With r2SCAN+rVV10, we obtain for copper(111) in contact with tetragonal zirconia-type hafnium oxide (001) an interfacial separation of 2.06 Å.
Calculations on Rh(001) on AlF3(11−20) (rhombohedral trifluoride structure) with r2SCAN+rVV10 yield an interfacial separation of 1.93 Å.
Calculations on silver(111) in contact with tantalum pentoxide (100) with r2SCAN+rVV10 yield an interfacial separation of 2.41 Å.
Calculations on aluminum(001) in contact with YLF(112) with r2SCAN+rVV10 yield an interfacial separation of 2.27 Å.
With r2SCAN+rVV10, we obtain for platinum(111) in contact with rutile-type silica(100) an interfacial separation of 2.89 Å.
With r2SCAN+rVV10, we obtain for Sb(0001) on ZrO2(110) (polar orthorhombic hafnia structure) an interfacial separation of 2.63 Å.
With r2SCAN+rVV10, we obtain for Li(110) on ZrO2-ended BaZrO3(001) (cubic perovskite structure) an interfacial separation of 1.38 Å.
Calculations on scandium trialuminide (111) in contact with vanadium nitride (110) with r2SCAN+rVV10 yield an interfacial separation of 1.57 Å.
Calculations on titanium nitride (001) in contact with Y-terminated yttrium diboride (0001) with r2SCAN+rVV10 yield an interfacial separation of 2.56 Å.
Calculations on rhenium(0001) in contact with cadmium fluoride (110) with r2SCAN+rVV10 yield an interfacial separation of 2.18 Å.
Calculations on K(110) on ZrO2(101) (tetragonal zirconia structure) with r2SCAN+rVV10 yield an interfacial separation of 2.33 Å.
Calculations on cobalt(0001) in contact with boron oxide (011̄1) with r2SCAN+rVV10 yield an interfacial separation of 2.01 Å.
With r2SCAN+rVV10, we obtain for ruthenium(0001) in contact with polar orthorhombic hafnia-type hafnium oxide (100) an interfacial separation of 1.69 Å.
Calculations on aluminum(111) in contact with cobalt monosilicide (001) with r2SCAN+rVV10 yield an interfacial separation of 1.88 Å.
With r2SCAN+rVV10, we obtain for nickel(001) in contact with corundum-type alumina(0001) an interfacial separation of 1.76 Å.
Calculations on tantalum(110) in contact with B-terminated niobium diboride (0001) with r2SCAN+rVV10 yield an interfacial separation of 1.70 Å.